Computed values

[r²SCAN] Ga5 Pt1 U1 (P4/mmm), (112) slab, terminated by 2 Ga, with UPtGa beneath: Ga surface-atom displacement along the outward normal, referenced to the slab center = 0.09 Å
[r²SCAN] Ag1 Ba1 O9 P3 (P212121), neutral phosphorus vacancy, lattice site 4a (0.11 0.65 0.64), μ_P at the P-rich limit: ΔEf without atomic relaxation = 15.04 eV, change in net magnetisation = 1 μB
[r2SCAN with HSE06 band edges] monoclinic Ga2O3, oxygen self-interstitial (remark: further charges may be stable): zero-phonon line for electron capture in charge state +1 = 2.82 eV, lattice relaxation energy for electron capture by the +1 charge state = 1.50 eV, mean phonon energy ħω for electron capture at q = +1 = 61 meV, lower bound on the electron–phonon coupling strength (Huang–Rhys S) for electron capture at defect charge +1 = 24.8, classical barrier for electron capture by multiphonon emission at a center of charge +1 = 0.29 eV, vertical emission energy for radiative electron capture by the +1 state = 1.32 eV
[r²SCAN] Ag3 Pt1 (Pm-3m), (111) slab, Ag3 Pt1-terminated, with Ag3 Pt1 beneath: vacuum work function = 4.68 eV
[HSE] Cd1 Ga1 P1 S1 (R3m), cadmium vacancy (remark: further charges may be stable): (2+/0) charge transition level above the VBM = 0.22 eV, (2+/0) charge transition level below the CBM = 1.90 eV, (0/1-) charge transition level above the VBM = 0.40 eV, (0/1-) charge transition level below the CBM = 1.73 eV, (1-/2-) charge transition level above the VBM = 1.04 eV, (1-/2-) charge transition level below the CBM = 1.09 eV
[HSE] guanajuatite (Bi2Se3), selenium vacancy, 4c position, (x, y, z) = (0.22, 0.25, 0.3) (remark: further charges may be stable): (2+/0) charge transition level above the VBM = 1.27 eV, (2+/0) charge transition level below the CBM = 0.26 eV
[r2SCAN+rVV10] Ba2P7Cl (P21/m), (001) surface, ending in P over P and Ba: mean of the two principal surface stresses (tension positive) = 0.3 N/m
[r²SCAN] TaFeCoGa (F-43m), (100) surface, ending in TaGa over FeCo: vacuum work function = 4.03 eV
[r²SCAN] melilite-type Ba2ZnGe2OS6, (110) slab, terminated by half a plane of Zn, with 2 S beneath, from the bulk band edges: ionisation energy = 5.99 eV
[DD-RSH-CAM] Ga4 O9 Sr3 (P-1), gallium self-interstitial: (3+/1+) charge transition level above the VBM = 4.12 eV, (3+/1+) charge transition level below the CBM = 2.64 eV
[r²SCAN] BaSrSi (Pnma), (101) surface, ending in Ba over Si, from the bulk band edges: ionisation energy = 2.23 eV
[RPA+ on r2SCAN's orbitals] wurtzite GaN, Ar_i diffusion, neutral charge state (remark: this method missed its lab check): migration energy within the (0 0 1) plane = 1.15 eV